gas-phase dissociation MoCpBr2 → MoBr2 + Cp
functional: r²SCAN-D4//ωB97X-D3(BJ)
remark: not checked against measurements
bond dissociation energy at 0 K: 3.71 eV

amorphous indium zinc oxide with an atomic In:Zn ratio of 1:1, O atom (neighbours Zn at 1.89 Å (which has 3 O), Zn at 1.98 Å (4 O), In at 2.11 Å (6 O); 3.25 Å from the defect) at an O vacancy (charge +1; the missing O was bonded to 1 In and 3 Zn; nearest metals In at 1.7 Å, Zn at 2.2 Å, Zn at 2.4 Å, Zn at 2.9 Å and Zn at 3.3 Å)
functional: LAK on r²SCAN geometries
remark: not checked against measurements; a learned potential made the glass; it may ionize in a larger cell; this form is never the stable one in HSE06
¹⁷O isotropic hfcc: -41.5 MHz
principal ¹⁷O HFCC (smallest in magnitude): -31.6 MHz
principal ¹⁷O HFCC (middle in magnitude): -31.7 MHz
largest-magnitude ¹⁷O A-tensor principal component: -61.2 MHz

amorphous SiO2 with 4.1 OH per nm², reaction O-H* + Ru(PhEt)(Et-chd) → O-Ru(PhEt)(Et-chd·H)* (Ru(PhEt)(Et-chd) = (1-ethyl-1,4-cyclohexadiene)(ethylbenzene)ruthenium), 1.45 nm² cell
functional: optB88-vdW//r²SCAN+rVV10
remark: r2SCAN+rVV10 missed its lab check on barriers; a higher saddle may lie on the way; a lower path may exist; an approximate top, which may be no true saddle; one patch of a glass that a learned potential made; the adsorbed and transition states count from slightly different forms of the surface; the slab has a lower form
energy barrier with respect to the adsorbed state: 0.38 eV

the aqueous cleavage of the Si-H bond of SiHF2-H by OH⁻, 3 further explicit waters, etchant at 1 mol/L, associative path
functional: ωB97M-V/C-PCM//B3LYP-D4
remark: this method missed its lab check; the change with temperature is unreliable; another path, with a much lower barrier, may be taken instead
log10 of the pseudo-first-order Eyring rate constant per bond in s⁻¹ at 80 °C and 1 mol/L etchant: 1.4

amorphous-phase InGaZnO4, Ga atom (bonded to 5 O; 3.96 Å from the defect) at an O vacancy holding one H (charge +1; as H on metal; the missing O was bonded to 2 In, 1 Ga and 1 Zn; nearest metals Ga at 1.7 Å, In at 2.4 Å, Zn at 2.6 Å, In at 2.8 Å and Zn at 3.2 Å)
functional: LAK on r²SCAN geometries
remark: such values missed their lab check; a learned potential made the glass
nuclear quadrupole coupling constant C_Q of ⁷¹Ga: -6.8 MHz

Hf0.5Zr0.5O2 (Pca2₁) doped with Ti at 6.25% of the cation sublattice, uniform switching through the tetragonal structure, (111) film, ε_biax = +1%, one quasirandom Hf15Zr15Ti2O64 cell
functional: DFT (LDA)
remark: not checked against measurements
polarization reversal barrier: 54.7 meV per formula unit
energy of the switched state relative to the initial state, with the dopant sites unchanged: 3.0 meV per formula unit
ferroelectric polarization Ps along c, half of the total reversal 2P_s: 54.6 μC/cm2

amorphous indium gallium oxide with an atomic In:Ga ratio of 1:5, O atom (neighbours Ga at 1.87 Å (which has 4 O), Ga at 1.87 Å (5 O), Ga at 1.99 Å (4 O); 2.54 Å from the defect) at interstitial H (charge -1; as H on metal; nearest metals Ga at 1.6 Å, In at 2.5 Å, Ga at 3.0 Å, Ga at 3.2 Å and Ga at 3.5 Å)
functional: HSE06 on r²SCAN geometries
remark: such values missed their lab check; a learned potential made the glass; usually not the lowest form at this charge
¹⁷O quadrupolar coupling constant C_Q: 5.81 MHz
asymmetry ηQ of the quadrupole coupling tensor: 0.20

polar o-phase (Pca21) HfO2 (010) film with 6 layers of metal ions and vacuum on both sides, c as the polar axis, uptake of 2 NH3 per surface in a 26 Å² cell
functional: r²SCAN+rVV10
remark: not checked against measurements; sensitive to the arrangement of H
magnitude of the vacuum-level step across the film: 0.01 eV
ionization potential change ΔI compared with the bare slab (bulk valence band top to vacuum level, both faces averaged): -2.56 eV

4-formula-unit SrTiO3 perovskite supercell with 1 Ba substituted for Sr, (001) film at -3% biaxial strain, space group Cmm2, pseudocubic axes a ≤ b
functional: DFT-PBEsol
remark: the same calculation in r2SCAN+rVV10 missed its lab check; for one orientation of the dopants; the cell is polar, so this may be a frozen ferroelectric's response; r2SCAN+rVV10 missed a lab check of how strain shifts anatase's soft mode; omits the quantum motion that keeps real SrTiO3 non-polar
frequency of the a-polarised soft phonon: 165 cm^-1
frequency of the soft mode polarized along b: 74 cm^-1
frequency of the c-polarised soft phonon: 86 cm^-1
soft-mode dielectric strength normalised to the sum over all polar phonons (E ∥ a): 0.12
soft-mode dielectric strength normalised to the sum over all polar phonons (E ∥ b): 0.30
Δε_soft/ε_ion along c: 0.38

aqueous-phase Si–O bond scission via O-attack of NH2OH on the SiO2 model cluster Si(OSiH3)3-OH, associative pathway, 3 additional explicit waters, etchant concentration 1 mol/L
functional: r²SCAN-D4/SMD//B3LYP-D4
remark: this method missed its lab check
largest free energy barrier at 25 °C measured from the reactants or any preceding minimum: 74.8 kJ/mol
log10 of the pseudo-first-order Eyring rate constant per bond in s⁻¹ at 25 °C and 1 mol/L etchant: -0.3

Tm-substituted polar orthorhombic HfO2 with Tm on 12.5% of cation sites and 3.12% of the O sites vacant to compensate it, mechanically free, single Hf28Tm4O62 SQS, monodomain, long axis as 1, polarization as 3, sign of P taken from the fluorite reference
functional: r²SCAN+rVV10
remark: not checked against measurements
C44: 80 GPa
C55: 62 GPa
C66: 107 GPa

Σ57 (445)[1-10] symmetric tilt grain boundary in CsCl-type IrAl
functional: PBEsol with spin–orbit coupling + Landauer transport
remark: the same calculation in r2SCAN missed its lab check on pure metals' clean boundaries; may not be converged
AR: 8.95 fΩ m²
average electron reflection coefficient: 73.3 %
areal Landauer conductance: 0.08191 ×10¹⁵ S/m²